[transition-state theory on HSE06-D3(BJ)//r²SCAN+rVV10] otherwise H-covered Si(001)-2×1, with one Ge atom just under the site, reaction SiH2Cl2(g) → SiH2Cl* + Cl* (dissociative adsorption) at the two atoms of one dimer (bare Si and bare Si), 2.36 nm² cell (remark: r2SCAN+rVV10 missed its lab check on barriers): base-10 logarithm of the per-site rate (s⁻¹, per free site) of barrier crossing from the gas at 1 Torr and 400 °C = 4.3, base-10 logarithm of the per-site rate (s⁻¹, per free site) of barrier crossing from the gas at 1 Torr and 600 °C = 3.7, base-10 logarithm of the per-site rate (s⁻¹, per free site) of barrier crossing from the gas at 1 Torr and 800 °C = 3.3, base-10 logarithm of the per-site rate (s⁻¹, per free site) of barrier crossing from the gas at 1 Torr and 1000 °C = 3.1
[transition-state theory on r²SCAN+rVV10] Si(100)-(2×1) bearing one H and one OH per dimer, with the OH groups lined up along one side of the row, etch step (*Si)2(*SiH)Si(OH) + HCl(g) → (*Si)2SiCl(OH) + *SiH2 (HCl breaking the Si-Si dimer bond), lateral cell area of 1.18 nm² (remark: this method missed its lab check on barriers): log10 of the rate per empty site in s⁻¹ for gas-phase reactant at 1 Torr crossing the barrier at 25 °C = -5.1, log10 of the rate per empty site in s⁻¹ for gas-phase reactant at 1 Torr crossing the barrier at 250 °C = -1.9, log10 of the rate per empty site in s⁻¹ for gas-phase reactant at 1 Torr crossing the barrier at 600 °C = 0.0, log10 of the rate constant (s⁻¹) from the adsorbed state at 25 °C = -3.1, log10 of the rate constant (s⁻¹) from the adsorbed state at 250 °C = 3.7, log10 of the rate constant (s⁻¹) from the adsorbed state at 600 °C = 7.3
[transition-state theory on r²SCAN+rVV10] fluorinated monoclinic HfO2(-111), with 18.3 F per nm², ligand transfer F* + AlCl(CH3)2 → CH3* + AlFCl(CH3), which hands CH3 to a top Hf atom (originally bonded to 5 F and 3 O), 1.31 nm² cell (remark: this method missed its lab check on barriers; a higher saddle may lie on the way; other bonds change too; the barrier may be largely the molecule's release from another site; the products lie above the transition state; the starting site has a lower form; the surface is metastable, as it has a lower form): log10 of the rate per empty site in s⁻¹ for gas-phase reactant at 1 Torr crossing the barrier at 350 °C = 1.8, log10 of the rate constant (s⁻¹) from the adsorbed state at 150 °C = -0.5, log10 of the rate constant (s⁻¹) from the adsorbed state at 250 °C = 1.9, log10 of the rate constant (s⁻¹) from the adsorbed state at 350 °C = 3.6
[transition-state theory on RPBE//r²SCAN+rVV10] fluorinated α-Al2O3(0001), with 15.3 F per nm², ligand transfer F* + GeCl4 → Cl* + GeFCl3, which hands Cl to a top Al atom (originally bonded to 3 O and 3 F), 1.37 nm² cell (remark: r2SCAN+rVV10 missed its lab check on barriers; a lower path may exist; a surface atom is also pulled from its site): log10 of the rate per empty site in s⁻¹ for gas-phase reactant at 1 Torr crossing the barrier at 150 °C = -43.6, log10 of the rate per empty site in s⁻¹ for gas-phase reactant at 1 Torr crossing the barrier at 250 °C = -34.9, log10 of the rate per empty site in s⁻¹ for gas-phase reactant at 1 Torr crossing the barrier at 350 °C = -29.0